Simulation summary

Task: estimate the r2SCAN+U result for BaV2(P2O7)2 (C2/c).
Answer: electron effective mass along a 31 m_e and me* along b 32 m_e

Task: estimate the r2SCAN meta-GGA result for MgSe2O7 (P-1).
Answer: me* at 15° from the (010) plane normal 0.59 m_e, electron effective mass at 13° from [10−1] 0.77 m_e and electron effective mass at 19° from [1−11] 0.84 m_e

Task: estimate the r2SCAN+rVV10 result for C20H11ClN2O2 (P-1).
Answer: effective mass of electrons at an angle of 4° to the crystallographic b axis 1.5 m_e, electron effective mass me* at 5° from the (001) normal 7.3 m_e and electron effective mass at 4° from the normal to the bc plane 15 m_e

Task: estimate the r2SCAN meta-GGA result for TlPt2Se3 (P-3m1).
Answer: effective mass of conduction electrons within the a–b plane 0.35 m_e and electron effective mass along [001] 0.53 m_e

Task: estimate the r2SCAN meta-GGA result for Ca2PaS4 (Pbam).
Answer: electron effective mass along [001] 2.5 m_e and electron effective mass along a 4.8 m_e

Q: What does r2SCAN+rVV10 give for CsScTeSe (R3m)?
A: The effective mass of conduction electrons within the a–b plane is 0.55 m_e and the electron effective mass along [001] is 1.2 m_e.

Task: estimate the r2SCAN meta-GGA result for BaLa2CdO5 (I4/mcm).
Answer: effective mass of conduction electrons within the a–b plane 0.74 m_e and electron effective mass along [001] 2.2 m_e

Q: What does r2SCAN+rVV10 give for Cs5H3I2 (C2/m)?
A: The me* along b is 0.68 m_e, the effective mass of electrons at an angle of 3° to the crystallographic c axis is 0.80 m_e and the electron effective mass at 3° from the normal to the bc plane is 2.3 m_e.

Task: estimate the r2SCAN+rVV10 result for CsIClF (R3m).
Answer: effective mass of conduction electrons within the a–b plane 2.4 m_e and electron effective mass along [001] 0.65 m_e

Q: What does r2SCAN+rVV10 give for K3Ho2ErSe6 (C2/m)?
A: The electron effective mass along a is 0.45 m_e, the me* along b is 0.45 m_e and the conduction-band effective mass normal to the (001) plane is 0.71 m_e.

Q: What does r2SCAN+rVV10 give for KTbSiS4 (P21)?
A: The me* along b is 0.85 m_e, the conduction-band effective mass at 6° from the a axis is 1.1 m_e and the electron effective mass me* at 6° from the (001) normal is 5.4 m_e.

Task: estimate the r2SCAN+rVV10 result for SrCaCdBi2 (Cmc21).
Answer: me* along b 0.042 m_e, electron effective mass along [001] 0.10 m_e and electron effective mass along a 0.10 m_e

Task: estimate the r2SCAN meta-GGA result for Ge2SiO6 (Ibam).
Answer: me* along b 0.48 m_e, electron effective mass along [001] 0.51 m_e and electron effective mass along a 0.53 m_e

Q: What does r2SCAN+rVV10 give for MnAs2Se4 (C2/m)?
A: The me* along b is 0.14 m_e, the electron effective mass at 3° from [10−1] is 0.53 m_e and the electron effective mass at 5° from [101] is 2.9 m_e.

Q: What does r2SCAN+rVV10 give for HgH2S (C2/m)?
A: The electron effective mass along a is 0.12 m_e, the me* along b is 0.74 m_e and the electron effective mass along [001] is 1.4 m_e.

Q: What does r2SCAN+rVV10 give for C9H11N3O3S2 (P-1)?
A: The electron effective mass at 19° from [1−1−1] is 1.9 m_e, the effective mass of electrons at an angle of 11° to the crystallographic b axis is 13 m_e and the electron effective mass at 14° from [1−11] is 47 m_e.

Task: estimate the r2SCAN+U result for ZnNiPt2O6 (Cmmm).
Answer: electron effective mass along [001] 2.1 m_e, me* along b 2.1 m_e and electron effective mass along a 7.0 m_e

Q: What does r2SCAN+rVV10 give for antimony thiophosphate (SbPS4) (C2221)?
A: The me* along b is 0.48 m_e, the electron effective mass along a is 0.78 m_e and the electron effective mass along [001] is 0.99 m_e.

Q: What does r2SCAN meta-GGA give for KAgPu2S4 (Cmcm)?
A: The electron effective mass along a is 2.5 m_e and the electron effective mass along [001] is 16 m_e.

Task: estimate the r2SCAN+rVV10 result for InAtBr2 (C2/m).
Answer: electron effective mass at 3° from [101] 0.22 m_e, electron effective mass at 3° from [10−1] 0.40 m_e and me* along b 0.46 m_e

Task: estimate the r2SCAN+rVV10 result for Ba3P2Se8 (P-3m1).
Answer: effective mass of conduction electrons within the a–b plane 0.30 m_e and electron effective mass along [001] 0.60 m_e

Q: What does r2SCAN+rVV10 give for Na2Sc2HfSe6 (C2/m)?
A: The conduction-band effective mass at 2° from the a axis is 0.48 m_e, the me* along b is 0.56 m_e and the electron effective mass me* at 2° from the (001) normal is 1.3 m_e.

Task: estimate the r2SCAN meta-GGA result for Cs3NaIrO4 (C2/c).
Answer: electron effective mass at 18° from [101] 9.8 m_e, me* along b 16 m_e and electron effective mass at 8° from [10−1] 26 m_e

Task: estimate the r2SCAN+rVV10 result for RbNaSn2Br6 (R3).
Answer: effective mass of conduction electrons within the a–b plane 0.88 m_e and electron effective mass along [001] 0.49 m_e

Task: estimate the r2SCAN meta-GGA result for PoO(SeO3) (Ima2).
Answer: electron effective mass along a 0.24 m_e, electron effective mass along [001] 0.71 m_e and me* along b 1.2 m_e

Task: estimate the r2SCAN+rVV10 result for InAlS3 (Cmc21).
Answer: electron effective mass along a 0.34 m_e, me* along b 0.45 m_e and electron effective mass along [001] 0.47 m_e

Task: estimate the r2SCAN+rVV10 result for Tl2TeI4Cl2 (C2/m).
Answer: me* along b 0.25 m_e, effective mass of electrons at an angle of 19° to the crystallographic c axis 0.46 m_e and electron effective mass at 19° from the normal to the bc plane 1.0 m_e

Q: What does r2SCAN+rVV10 give for BaSn3S6 (P21/m)?
A: The me* along b is 0.38 m_e, the effective mass of electrons at an angle of 8° to the crystallographic c axis is 0.89 m_e and the electron effective mass at 8° from the normal to the bc plane is 2.1 m_e.

Q: What does r2SCAN+rVV10 give for C14H22Cl4N4 (P-1)?
A: The electron effective mass at 25° from [1−11] is 2.6 m_e, the electron effective mass at 15° from [11−1] is 4.9 m_e and the electron effective mass at 5° from [1−1−1] is 12 m_e.

Q: What does r2SCAN+rVV10 give for Tl3Mn2USe6 (C2/m)?
A: The electron effective mass at 11° from [10−1] is 0.62 m_e, the electron effective mass at 21° from [101] is 2.2 m_e and the me* along b is 2.7 m_e.

Q: What does r2SCAN meta-GGA give for BaAuF6 (P-1)?
A: The electron effective mass at 7° from [110] is 15 m_e, the electron effective mass at 15° from [1−11] is 40 m_e and the electron effective mass at 7° from [1−1−1] is 46 m_e.

Q: What does r2SCAN+rVV10 give for C12H8Br2O2S (C2/c)?
A: The electron effective mass at 26° from [101] is 1.4 m_e, the electron effective mass at 14° from [10−1] is 7.1 m_e and the me* along b is 22 m_e.